- AlCuO₆Sn₂ (Pc, monoclinic): r2SCAN+rVV10 ΔH_f -2.01 eV per atom